Simulation summary

[harmonic transition-state theory on RPBE//rev-vdW-DF2] CH₃NH* → CH₂NH* + H* on Pt(111): base-10 logarithm of the forward reaction rate constant in s⁻¹ at 200 °C = 8.0, base-10 logarithm of the forward reaction rate constant in s⁻¹ at 300 °C = 8.9, base-10 logarithm of the forward reaction rate constant in s⁻¹ at 400 °C = 9.6, log10(k_rev/s⁻¹) at 300 °C, per site at unit coverages = 8.1
[rev-vdW-DF2] β-Si3N4(0001) with 6.0 NH2 and 6.0 NH per nm², band of the bend of NH bonded to two Si (mixed with the wag of NH2 bonded to Si; torsion of NH2 bonded to Si; the lower in wavenumber of 2 such; one mode per cell) at the reacting site after the step Mo(CO)6 → Mo(CO)5* + CO, 1.5 nm² cell (remark: such values missed their lab check in r2SCAN+rVV10; the product may have lower forms; less sure, as it couples to atoms that were held): ν̃_harm = 711 1/cm
[r2SCAN+rVV10] saturated AlN(10-10) with one Al–NH₂ bond per topmost Al and one N–H bond per topmost N, band of the symmetric N-H stretch of weakly hydrogen-bonded NH2 bonded to Al (2 modes per cell) at the reacting site before the step N-H* + N-Hf(NH2)3* → (N)2Hf(NH2)2* + NH3 (earlier: HfCl4 binds at N-H and loses Cl as HCl, then NH3 replaces the grafted group's Cl with NH2, releasing HCl (three times)), 0.9 nm² supercell: intensity-weighted average harmonic wavenumber = 3460 1/cm, harmonic freq. (deuterated, H → D) = 2507 1/cm
[DFT (r2SCAN)] VAl₃ (vanadium trialuminide) (space group I4/mmm, No. 139), (110) slab, tI8 D0_22, 15.9 Å non-symmetric slab relaxed in 1×1, planes at the cut 1.32 Å apart, Al top layer on one side and V,Al on the other, mixed side, V at z = −0.24 Å from the topmost atom (remark: r2SCAN probably overstates the clean faces' magnetism): vertical shift from the bulk lattice site (positive towards the vacuum) = -0.09 Å, displacement parallel to the surface from the ideal bulk site = 0.00 Å, Bader effective charge Q = 0.06 e, d_min(V-Al) = 2.567 Å, site-resolved magnetic moment = 1.97 μB
[rev-vdW-DF2] ScCp2Cl adsorbed on Al/Sc-terminated Al3Sc(111) precovered with 5.4 C2H5 per nm², 2.03 nm² surface supercell (remark: this method missed its lab check on clean surfaces): E_ads (negative if bound) = -0.71 eV
[DLPNO-CCSD(T)/CBS//B3LYP-D4 plus ωB97M-V/SMD solvation] acid hydrolysis of the Si-C bond of SiF₃-CH₂NH₂ by H₃O⁺ in water (cluster model of an as-deposited or plasma-treated low-k film), associative alternative to the lowest reaction path identified, at 1 M etchant with 3 more explicit waters (remark: this method missed its lab check): effective activation Gibbs energy at 25 °C (maximum rise above the lowest preceding minimum, reactants included) = 136.9 kJ/mol
[DFT-PBEsol] NiAl (space group Pm-3m), randomly placed Cu atoms on Ni sites, 6.1 per 100 lattice sites, or 12% of the Ni sites: density of states at the Fermi level = 0.36 states/(eV atom)
[ωB97M-V//ωB97X-D3(BJ) (ωB97X-V for some structures)] gas-phase reaction Ru(C6H6) + C6H5OH → RuH(OC6H5)(C6H6), second reactant: a molecular model of a phenolic hydroxyl; surface modeled: an oxidised carbon mask, or a resist (remark: not checked against measurements; the new group bends back onto the metal, which a surface may not allow): Gibbs free energy of reaction at 100 °C and 1 bar = -109.1 kJ/mol, Gibbs free energy of reaction at 200 °C and 1 bar = -89.8 kJ/mol, Gibbs free energy of reaction at 300 °C and 1 bar = -70.6 kJ/mol, Gibbs free energy of reaction at 400 °C and 1 bar = -51.4 kJ/mol